Simulation summary

According to HSE06@PBE, an isolated sheet of ordered Al0.75Ga0.25Se0.5S0.5 (remark: doubtful) has an electron affinity of 3.5 eV.
At the LDA level, an isolated sheet of CdCl2 (cadmium chloride) [R-3m] (1-layer slab) shows an electron affinity of 4.0 eV.
At the PBEsol level, the (11-20) surface of Ag1 Au1 I2 [R3m] (4.6 Å thick film) shows an electron affinity of 3.4 eV.
According to PBEsol, an isolated sheet of Hf2 S6 Zr1 has an electron affinity of 5.3 eV.
According to PBE, an As-on-S substitution (As_{S}) in a sheet of GaS (gallium(II) sulfide) (doped with 5.56% arsenic, biaxially strained in-plane by +1.2%) has an electron affinity of 5.7 eV.
At the PBE+D3 level, an isolated sheet of ordered In0.5Ga0.5S0.5Se0.5 [R3m] (2-layer stack) shows an electron affinity of 4.6 eV.
At the PBE level, the (110) surface of N1 Nb1 O1 [I4_1md] (4.2 Å thick film) shows an electron affinity of 4.5 eV.
According to PBEsol, the (11-20) surface of Br1 P1 Sb1 Tl1 [R3m] (6.0 Å thick film) has an electron affinity of 3.6 eV.
At the PW91 level, the (11-20) surface of C1 Hf1 O1 Sr1 [R3m] (6.9 Å thick film) shows an electron affinity of 2.0 eV.
According to WC, an isolated sheet of Bi1 Sb1 Se3 has an electron affinity of 5.1 eV.
According to PBE, an isolated sheet of Bi3 Sb1 Se5 Te1 has an electron affinity of 4.9 eV.
According to r2SCAN+rVV10, the (10-10) surface of ordered CuIn0.5Al0.5O2 [P-3m1] (10.8 Å thick film) has an electron affinity of 4.2 eV.
According to vdW-DF, the (010) surface of GaAlSe3 [Cm] (5.7 Å film) has an electron affinity of 4.3 eV.
At the HSE06@PBE level, the (001) surface of Ge2 Si1 [Cmcm] (9.9 Å film with H-terminated surfaces) shows an electron affinity of 3.6 eV.
According to HSE06, an isolated sheet of Pt2 S2 Se1 Sn1 Te3 (remark: doubtful) has an electron affinity of 4.0 eV.
According to PBE, the (11-20) surface of ordered Ga0.5Al0.5P [R3m] (3.9 Å thick film) has an electron affinity of 3.6 eV.